orthorhombic BaCu2HfS4 (space group I222), -2.4% [100] uniaxial strain; PBEsol; minimum optical phonon frequency ω_min at the Γ point (imaginary modes negative) -33.35 cm^-1; mean high-frequency relative permittivity 7.328; mean long-wavelength refractive index 2.707
tetragonal SrLiZn (space group P4/nmm); r2SCAN+D4; density of states within about 0.2 eV of the Fermi energy 0.774 states/eV per atom
CuSiSbS (space group R3m); WC (remark: doubtful: it includes the strain energy of another functional's geometry); formation energy -0.15 eV atom⁻¹
trigonal InGa5Sb6 (space group P3m1); PBEsol (remark: without LO-TO splitting); highest phonon wavenumber at q = 0 (without LO–TO splitting) 217 cm^-1
orthorhombic LaCuSe2 (space group Pmma); MACE-MPA-0 (machine-learned potential); minimum optical phonon frequency ω_min at the Γ point (imaginary modes negative) 18.36 cm^-1
trigonal In2Al4P3As3 (space group P3m1), +2% equibiaxial strain in (0001), other strain components zero; PBEsol (remark: without LO-TO splitting); highest phonon wavenumber at q = 0 (without LO–TO splitting) 434 cm^-1
orthorhombic SrZn (space group Cmcm), keeping the SrAl lattice; PBEsol; density of states within about 0.2 eV of the Fermi energy 0.935 states/eV per atom; average electron speed at the Fermi level 3.606 10⁵ m/s; intraband plasma frequency ω_p (isotropic average) 4.178 eV; directionally averaged resistivity–mean free path product 14.68 10⁻¹⁶ Ω m²
tetragonal YAsO2F2 (space group P-4m2); HSE06; strong optical absorption onset E_onset at 10 μm⁻¹ 3.779 eV; R at 589 nm 15.02 %; n(589 nm) 2.265; extinction coefficient k at 589 nm 0.000; n(193 nm) 1.998; extinction coefficient k at 193 nm 0.782
rhombohedral TiSe2 (space group R3m); rVV10 (remark: without LO-TO splitting); highest phonon wavenumber at q = 0 (without LO–TO splitting) 280 cm^-1
hexagonal CoSn (space group P6_3/mmc); HSE06; minimum optical phonon frequency ω_min at the Γ point (imaginary modes negative) 147.6 cm^-1
orthorhombic RuCu2Al (space group Pmmm); r2SCAN+SOC; density of states within about 0.2 eV of the Fermi energy 0.328 states/eV per atom; average electron speed at the Fermi level 5.296 10⁵ m/s
tetragonal TaAgZn2 (space group P4mm), keeping the TaCuZn2 lattice; LDA; density of states within about 0.2 eV of the Fermi energy 0.293 states/eV per atom; average electron speed at the Fermi level 7.275 10⁵ m/s
tetragonal Al3BN2P2 (space group P-4m2), under biaxial strain of +1.6% in the (001) plane; r²SCAN; strain energy per atom 4.822 meV atom⁻¹; direction-averaged in-plane stress σ_ip (positive for tension) 3.685 GPa
rhombohedral In3GaAl3As7 (space group R3m); PET-MAD-S 1.6 (machine-learned potential); single-crystal elastic constant C44 28.76 GPa; Poisson's ratio (Voigt–Reuss–Hill average) 0.277; estimated Vickers hardness (empirical correlation) 4.897 GPa; longitudinal acoustic velocity (polycrystalline average) 4.682 km/s; speed of sound (shear waves, polycrystal) 2.600 km/s; Debye temperature from elastic wave velocities 294.0 K
cubic Pt3AuAl8 (space group Pm-3m); rev-vdW-DF2; minimum optical phonon frequency ω_min at the Γ point (imaginary modes negative) 98.98 cm^-1
monoclinic Zn4TaPN6 (space group Cm); r²SCAN; directionally averaged hole effective mass (harmonic mean) 1.103 m_0